[DFT (r2SCAN)] Ta2AlC in P6_3/mmc, vanadium incorporated on the tantalum sublattice (remark: not checked against measurements): dissolution energy of V with elemental bulk V and Ta as reference states = 0.19 eV
[RPBE on r2SCAN geometries] ScAl in Pm-3m, W on Sc's site (remark: not checked against measurements): dissolution energy of W with elemental bulk W and Sc as reference states = 2.17 eV
[r2SCAN+rVV10 on r2SCAN geometries] Ru_i in amorphous GeO2, q = +2 e, Fermi level in mid-gap, arithmetic mean over the global-minimum sites of the cells (remark: not checked against measurements; a learned potential made the glass): incorporation energy with respect to bulk Ru = 2.55 eV, incorporation energy relative to an isolated Ru atom = -4.12 eV
[DD-PBE0 on r2SCAN geometries] Ni_i in amorphous TiSi2O6, q = +2 e, Fermi level in mid-gap, arithmetic mean over the global-minimum sites of the cells (remark: not checked against measurements; a learned potential made the glass; the glass settled further in some cells): incorporation energy relative to an isolated Ni atom = -4.32 eV
[DFT (r2SCAN)] an extra Pd atom in amorphous Cu50Zr50, relaxed from the largest voids, mean over sites (remark: not checked against measurements; a learned potential made the glass): incorporation energy with respect to bulk Pd = -0.76 eV
[PBEsol on r2SCAN geometries] VN in P-6m2, iridium incorporated on the vanadium sublattice (remark: not checked against measurements): dissolution energy of Ir with elemental bulk Ir and V as reference states = 5.02 eV
[optB86b-vdW on r2SCAN geometries] AuAl2 in Fm-3m, nickel incorporated on the gold sublattice, chemical potentials bounded by the elemental phases or spontaneous vacancy formation, competing compounds not considered (remark: not checked against measurements): solution energy of Ni under Au-rich conditions, relative to bulk Ni = -0.18 eV, solution energy of Ni under Al-rich conditions, relative to bulk Ni = -1.50 eV
[rev-vdW-DF2 on r2SCAN+rVV10 geometries] amorphous-phase Y2Si2O7, one triplet O2 molecule, most stable site in a single supercell, center 2.36 Å from the nearest unperturbed host atom, shortest guest–host distance d(O–Y) = 2.55 Å (remark: not checked against measurements; a learned potential made the glass; the search can miss sites where the gas takes an electron or reacts): binding energy of the dissolved species in the host (free gas as zero, negative if bound) = 0.25 eV
[PBE0-D3(BJ) on r2SCAN+rVV10 geometries] amorphous GeSe, one He atom, at one cell's lowest site, centred 3.37 Å from the nearest atom of the undisturbed glass, closest contact He to Se 3.42 Å (remark: not checked against measurements; a learned potential made the glass): binding energy of the dissolved species in the host (free gas as zero, negative if bound) = -0.03 eV
[optB86b-vdW on r2SCAN geometries] ZrB2 in P6/mmm, lithium incorporated on the zirconium sublattice (remark: not checked against measurements; may not be converged with the cell's size): dissolution energy of Li with elemental bulk Li and Zr as reference states = 3.07 eV
[optB86b-vdW on r2SCAN geometries] V2N in P-31m, palladium incorporated on the vanadium sublattice (remark: not checked against measurements): dissolution energy of Pd with elemental bulk Pd and V as reference states = 2.92 eV
[RPBE on r2SCAN geometries] NbB2 in P6/mmm, titanium incorporated on the niobium sublattice (remark: not checked against measurements): dissolution energy of Ti with elemental bulk Ti and Nb as reference states = -1.09 eV
[PBEsol on r2SCAN geometries] Mo3Si in Pm-3n, antimony incorporated on the silicon sublattice, chemical potentials bounded by the elemental phases or spontaneous vacancy formation, competing compounds not considered (remark: not checked against measurements): solution energy of Sb under Mo-rich conditions, relative to bulk Sb = 0.49 eV, solution energy of Sb under Si-rich conditions, relative to bulk Sb = 1.97 eV
[optB86b-vdW on r2SCAN geometries] NbN in P-6m2, palladium in an interstitial position (remark: not checked against measurements): E_sol(Pd) vs. bulk Pd = 11.00 eV
[rev-vdW-DF2 on r2SCAN+rVV10 geometries] amorphous LaAlO3, one N2 molecule, at one cell's lowest site, centred 1.9 Å from the nearest atom of the undisturbed glass, closest contact N to O 2.63 Å (remark: not checked against measurements; a learned potential made the glass; bonds of the glass change): binding energy of the dissolved species in the host (free gas as zero, negative if bound) = 0.74 eV
[PBEsol on rescaled r2SCAN geometries] Ti2N in P4_2/mnm, chlorine in an interstitial position, lowest-energy site, Cl referenced to HCl with H2 as by-product (remark: not checked against measurements; the lowest interstitial has a host atom off its site, which may take a high barrier to reach; in the undisturbed crystal it would dissolve less, bind to vacancies more strongly and perhaps move faster): E_sol (no ZPE) = 2.23 eV, impurity solution energy after r2SCAN zero-point correction = 2.26 eV